First-principles data

At the RPBE on r2SCAN+rVV10 geometries level, Ru single atom + V_S(top) in free-standing 1T-PtS2 monolayer (remark: not checked against measurements; from below, a trap on the path costs more to leave; assumes that the spin changes freely) shows a penetration barrier from above, relative to the landing site of 1.79 eV and an activation energy for passing through the sheet from below, starting from the landing site of 1.48 eV.
At the optB88-vdW//rev-vdW-DF2 level, N overlayer of adatoms on Al-terminated NiAl(100) (1.0 nm² surface supercell) (remark: not checked against measurements; lies above a mixture of thinner and denser layers in rev-vdW-DF2) shows an average formation energy per adsorbed species at 6.0 per square nanometre, relative to N2 in the gas phase of -1.53 eV, an average formation energy per adsorbed species at 8.0 per square nanometre, relative to N2 in the gas phase of -1.55 eV and an average formation energy per adsorbed species at 10.0 per square nanometre, relative to N2 in the gas phase of -1.51 eV.
At the r2SCAN+rVV10//rev-vdW-DF2 level, the reaction RhCp(CO)2* → RhCp(CO)* + CO* on Rh(111) (remark: the same calculation in rev-vdW-DF2 missed its lab check; it probably has a faster way to split; the slab's lower magnetic state isn't used) shows an E_a from the adsorbed reactant of 0.04 eV and a transition-state level on the energy profile, with the gas-phase reactant as zero of -3.60 eV.
At the ωB97M-V//ωB97X-D3(BJ) level, the gas-phase dissociation AlH(vinyl)⁺ → Al(vinyl) + H⁺ (remark: not checked against measurements) shows a reaction energy for dissociation at 0 K of 8.78 eV.
According to CCSD(T)//ωB97X-D3(BJ), the gas-phase dissociative electron attachment e⁻ + GeH3(OH) → GeH2(OH)⁻ + H (remark: not checked against measurements) has an E_th (thermochemical, 0 K) of 1.86 eV.
At the r2SCAN+rVV10 level, the V-for-Mo substitution in freestanding monolayer 2H-MoS2 (remark: a lower bound, as the guest's own compounds aren't counted; not checked against measurements) shows an E_form of the neutral defect, Mo-rich, V reference: bcc bulk of 0.21 eV and an E_form of the neutral defect, S-rich, V reference: bcc bulk of -2.56 eV.
According to HSE06, F on O's site next to Mg on Si's site in alpha-quartz SiO2 [P3221] (charge 0, spin 1/2, about C1 symmetry, nucleus: O with 1 Si at 1.67 Å and 1 Mg at 1.99 Å, with the most spin) (remark: HSE06, which gave the structure, may spread the hole too far) has an oxygen-17 hyperfine interaction tensor eigenvalue closest to zero of 83.5 MHz, a ¹⁷O HFC principal value A_ii (second largest in magnitude) of 84.5 MHz, a largest-magnitude principal value of the ¹⁷O hyperfine tensor of -296 MHz and a core spin-polarisation contribution to A_iso(¹⁷O) of 106 MHz.
At the HSE06 (partly with r2SCAN force constants) + T-matrix and Boltzmann transport level, a Sn dopant on a Ga site (Sn_Ga) in β-Ga2O3 (octahedral Ga site, +1 charge state, free-carrier scattering neglected, directionally averaged) (remark: the same calculation in r2SCAN missed its lab check on dopants that give free carriers; the defect's scattering is probably a little low) shows a defect concentration n_d that lowers κ_L by 10% at 300 K of 2.3e+20 cm^-3.
According to rev-vdW-DF2, CHC adsorbed on Al-terminated θ-CuAl2(001) (remark: the surface itself rearranges) has a shortest C–Al bond length between adsorbate and surface of 2.00 Å, an internal C-C bond length of the adsorbate of 1.41 Å and an intra-adsorbate C–H bond length of 1.11 Å.
According to r2SCAN+rVV10, the reaction Si-C + HF → Si-F + H-C of one molecule with one Si-C bond in amorphous SiCN:H dielectric whose H atomic fraction is 39% (represented by Si36N22C28H54) (at one 1.91 Å bond picked as typical, with the attacked Si bonded to 1 N and 3 C, and the leaving C to 4 Si at angles of 99°, 102° and 108° to the bond, before the molecule comes) (remark: the glass is a bond-switching model) has a net charge on the attacked Si by Bader partitioning of 2.85 e and a Bader effective charge of the departing C atom of -2.76 e.
At the scalar-relativistic ωB97M-V level, an isolated system of one neutral oxygen atom and one neutral krypton atom (ΔE = E_pair − ΣE_atom, lowest electronic state identified) (remark: not checked against measurements) shows a potential energy of interaction with the atoms 1 Å apart of 42.88 eV, a potential energy of interaction with the atoms 1.1 Å apart of 24.69 eV, a potential energy of interaction with the atoms 1.2 Å apart of 14.15 eV, a potential energy of interaction with the atoms 1.3 Å apart of 8.114 eV, a potential energy of interaction with the atoms 1.4 Å apart of 4.701 eV and a potential energy of interaction with the atoms 1.5 Å apart of 2.822 eV.
At the PBEsol + Landauer transport level, the Σ41 (443)[1-10] symmetric tilt grain boundary in bcc Ta (remark: the same calculation in r2SCAN missed its lab check) shows a specific resistance of 0.624 fΩ m², an average electron reflection coefficient of 52.4 % and a specific Landauer conductance (per unit area) of 0.8400 ×10¹⁵ S/m².
According to B3LYP-D4/C-PCM, the H3PO4-aided reaction of Si(NH2)2F-NHSiH3 (SiN cluster model) with liquid water to break the Si-N bond (associative pathway, 3 additional explicit waters, etchant concentration 1 mol/L) (remark: this method missed its lab check; probably overstates the barrier, as another protonated group would leave first; ωB97M-V's Si-N barriers are far below those from measured etch rates) has a Gibbs free energy at 25 °C of the upper point relative to the lower point (points taken from the ωB97M-V barrier) of 94.1 kJ/mol.
At the a collision-limit estimate on PBE0-D3(BJ) level, the gas-phase reaction Zr(NHMe)(OMe)3 → Zr(OMe)3 + NHMe (remark: not checked against measurements) shows a log10 of the upper limit to the high-pressure-limit rate constant (s⁻¹) at 200 °C of -20.5, a log10 of the upper limit to the high-pressure-limit rate constant (s⁻¹) at 300 °C of -13.5 and a log10 of the upper limit to the high-pressure-limit rate constant (s⁻¹) at 400 °C of -8.6.
At the r2SCAN level, Ca3Ni7B2 [R-3m] (r2SCAN structure) shows a Sharvin conductance per unit area through the (0001) plane of 0.279 ×10¹⁵ S/m², a Sharvin conductance per unit area through the (10-10) plane of 0.170 ×10¹⁵ S/m², a Sharvin conductance per unit area through the (11-20) plane of 0.169 ×10¹⁵ S/m² and a Sharvin conductance per unit area through the (10-11) plane of 0.176 ×10¹⁵ S/m².
According to r2SCAN on PBEsol geometries, a-HfN (melt-quench model) (remark: a learned potential made the glass) has a DOS at the Fermi level of 0.27 states/(eV atom) and an energy above the Fm-3m crystal of 0.441 eV/atom.
At the r2SCAN+rVV10 level, the reaction Ta-O + HF → Ta-F + H-O of one molecule with one Ta-O bond in amorphous Ta2O5 (at one 2.07 Å bond picked as typical, with the attacked Ta bonded to 6 O, and the leaving O to 3 Ta at angles of 106° and 106° to the bond) (remark: a learned potential made the glass; the attacked bond doesn't fully break) shows a calculated E_g (supercell, Γ, product state) of 3.61 eV.
According to harmonic transition-state theory on optB88-vdW//rev-vdW-DF2, the CHCC* fragmentation step giving CH* + C2* on an Ni(111) slab (remark: the same calculation in rev-vdW-DF2 missed its lab check on barriers) has a log10 of the forward rate constant in s⁻¹ at 200 °C of 0.7, a log10 of the forward rate constant in s⁻¹ at 300 °C of 2.9, a log10 of the forward rate constant in s⁻¹ at 400 °C of 4.4 and a log10 k_b (s⁻¹ per site, unit coverages) at 300 °C of 4.8.
At the scalar-relativistic r2SCAN level, an isolated system of one neutral gallium atom and one neutral lead atom (lowest electronic state found, positive when Pb carries the partial positive charge) shows an electric dipole moment at an internuclear distance of 0.35 Å of -0.89 D, an electric dipole moment at an internuclear distance of 0.4 Å of -3.28 D, an electric dipole moment at an internuclear distance of 0.45 Å of -3.25 D, an electric dipole moment at an internuclear distance of 0.5 Å of -2.93 D, an electric dipole moment at an internuclear distance of 0.6 Å of 1.62 D and an electric dipole moment at an internuclear distance of 0.7 Å of -1.03 D.
At the transition-state theory on optB88-vdW//r2SCAN+rVV10 level, the reaction Ru(tmm)(CO)3 → Ru(tmm)(CO)2* + CO* (Ru(tmm)(CO)3 = tricarbonyl(trimethylenemethane)ruthenium) at a full inhibitor layer of thiophene (bound by thiophene → C4H3S* + ½ H2; 3.9 per nm²), less one molecule per cell, on bare TiN(100) (1.78 nm² cell, gas at 10 Pa) (remark: not checked against measurements; no saddle was found; the product can fall back, so it assumes a further step that takes 1 s; the products lie above the transition state; with estimated vibrations) shows a log10 of the net turnover frequency in s⁻¹ at 150 °C, neglecting competing reactions of -13.4, a log10 of the net turnover frequency in s⁻¹ at 250 °C, neglecting competing reactions of -11.8 and a log10 of the net turnover frequency in s⁻¹ at 350 °C, neglecting competing reactions of -12.0.
According to r2SCAN+rVV10, tetragonal (P42/nmc) ZrO2 co-doped with Y on 12.5% and Ti on 6.25% of the cation sites, with compensating vacancies on 3.12% of the O sites (unstressed, disorder represented by a single Zr26Y4Ti2O62 quasirandom cell) has a cell volume divided by the number of cation sites of 33.62 Å³.
At the HSE06 ΔSCF on r2SCAN+rVV10 geometries level, an F atom (in C2F3O2; bonded to C; accepting an H bond from O; one of 3 alike) of the adsorbed product of the step OH* + CF3COOH → O2CCF3* + H2O on hydroxylated MgO(111) surface with 13.1 bridging OH groups per nm² (θ = 1.09 nm⁻²) (remark: its lab check passed, but had no case like this; the product may have lower forms) shows a F 1s binding energy (referenced to the vacuum level of the adsorbate-free surface, calibrated to one measured line) of 691.83 eV.
According to r2SCAN + Boltzmann transport with a constant mean free path, Pd3As [I-4] (after r2SCAN structural relaxation) (remark: this method missed its lab check; the mean Hall coefficient's sign depends on the scattering that is assumed; the bands' parts of the mean Hall coefficient nearly cancel, so unequal scattering could change even its sign; so anisotropic that a polycrystal's value can lie far from the mean) has a low-field ordinary Hall constant at 295 K for a field applied along the a direction (positive if hole-like) of 0.302 ×10⁻¹⁰ m³/C, a low-field ordinary Hall coefficient R_H at 295 K for B ∥ c of -5.83 ×10⁻¹⁰ m³/C and a direction-averaged ordinary low-field Hall coefficient R_H at 295 K (negative for electrons) of -1.74 ×10⁻¹⁰ m³/C.
According to PBEsol ΔSCF on r2SCAN+rVV10 geometries, a C atom (bonded to 3 H and Si; C-Si 1.86 Å) of intact adsorbed SiMe3(OMe) on clean α-Al2O3(0001) (θ = 0.73 nm⁻²) (remark: its lab check passed, but had no case like this; at best metastable, as a reacted form is lower) has a C 1s binding energy (referenced to the vacuum level of the adsorbate-free surface, calibrated to one measured line) of 290.22 eV.